DFT results

Crystal & Case & Method & Remark & Co 2p3/2 core-level binding energy relative to E$_F$ (calibrated against one experimental peak) [eV] \\
\hline
NiSi(010) (clean surface, Pnma indexing, b = shortest axis) & Co atom (bonded to 3 C, and to 2 Si and 2 Ni of the surface) of intact adsorbed CoCp(CO)2, surface coverage 0.89 nm⁻² & RPBE ΔSCF on r2SCAN+rVV10 geometries & its lab check passed, but had no case like this; the thin slab distorts; the surface is metastable, as it has a lower form; partly dissociated, with a bond stretched by over 18%; its calibration, in a metal, may not carry over; less sure for a transition metal in a compound & 779.02 \\